Simulation summary

Compound & Symmetry & Case & Functional & Remark & Result \\
\hline
Nb2IrCo3 & #166 & - & EV93 & - & density of states within about 0.4 eV of the Fermi level 1.491 states/eV per atom \\
CaPt4Ag & #216 & H(i)⁰, 24-atom cell & SCAN & - & density of states within about 0.4 eV of the Fermi level 0.513 states/eV per atom \\
NaLi2CrO4 & #121 & - & GGA-PBEsol & - & density of states within about 0.4 eV of the Fermi level 0.326 states/eV per atom; spin polarisation near the Fermi level 98.44 %; largest spin moment on one atom 0.792 μB \\
fluorite-type PtAl2 & - & Mg(Al), 1 in 16 & HSE06 hybrid DFT & - & density of states within about 0.4 eV of the Fermi level 0.329 states/eV per atom \\
CuAl2-type In2Cu & - & - & DFT-LDA & - & density of states within about 0.4 eV of the Fermi level 0.373 states/eV per atom \\
Mg3Pd2Ag3 & #189 & - & r2SCAN+rVV10 & - & density of states within about 0.4 eV of the Fermi level 0.306 states/eV per atom \\
Hf2TaSe3Te3 & #156 & Te(i)⁰, 36-atom cell & TM & doubtful: a reported test of magnetic order or of stability may not show what is said of it & density of states within about 0.4 eV of the Fermi level 0.322 states/eV per atom \\
Ca4Ir & #221 & - & r2SCAN+SOC & - & density of states within about 0.4 eV of the Fermi level 0.620 states/eV per atom \\
MoP & #156 & - & AM05 & - & density of states within about 0.4 eV of the Fermi level 0.413 states/eV per atom \\
Cu6InO8 & #225 & Cd(In), 1 in 4 & r2SCAN meta-GGA & - & density of states within about 0.4 eV of the Fermi level 0.439 states/eV per atom \\
PdAl2 & #225 & Fe(Al), 1 in 16 & DFT-LDA & - & density of states within about 0.4 eV of the Fermi level 0.479 states/eV per atom; spin polarisation near the Fermi level -18.58 %; net spin moment of the cell 2.192 μB; largest spin moment on one atom 2.505 μB \\
TaMoSSe3 & P3m1 & neutral Ta interstitial, 48-atom cell & LAK & - & density of states within about 0.4 eV of the Fermi level 0.316 states/eV per atom \\
Ta6TiC7 & #166 & Mo(Ta) (site 3 of 3), 5.56% Mo & GGA-PBEsol & - & density of states within about 0.4 eV of the Fermi level 0.319 states/eV per atom \\
Ba2RuFeO6 & #225 & - & v2-sregTM & not the ground state & density of states within about 0.4 eV of the Fermi level 0.423 states/eV per atom; spin polarisation near the Fermi level 60.44 %; largest spin moment on one atom 3.803 μB \\
ScNbRuRh & #216 & Nb(Rh)⁰, 32-atom cell & GGA-PBEsol & - & density of states within about 0.4 eV of the Fermi level 0.684 states/eV per atom \\
BaLaTe2 & R-3m & - & GGA-PBEsol & doubtful & density of states within about 0.4 eV of the Fermi level 0.478 states/eV per atom \\